DFT results

Q: What does BEEF-vdW on rev-vdW-DF2 geometries give for an ordered monolayer of the phosphonic acid C6H7O3P (R-PO(OH)2 → RPO3* + H2, R = phenyl) on clean NiAl(110) surface (remark: not checked against measurements; a small difference, which magnifies errors; at one density or more, the molecules pull a cation off the surface, and may etch it)?
A: The reaction energy per added molecule (on going from 3.46 to 4.33 per nm², negative if favourable) is 0.1 eV.